Computed values

monoclinic HfO2(-111) fluorinated to 18.3 F atoms/nm², surface Hf atom (bonded to 4 F and 4 O; 2.2 Å below the adsorbate-free surface's top heavy atom) beside intact adsorbed SiH3(NiPr2), adsorbate coverage of 0.76 per nm² by r²SCAN ΔSCF on r²SCAN+rVV10 geometries (remark: its lab check passed, but had no case like this; the surface is metastable, as it has a lower form; its calibration, in a metal, may not carry over; a bond of the surface opens; less sure, as electrons probably drifted into a level that the hole pulls down; less sure for a transition metal in a compound) => EB(Hf 4f7/2) (adsorbate-free surface E_vac = 0, calibrated to one experimental line) 24.61 eV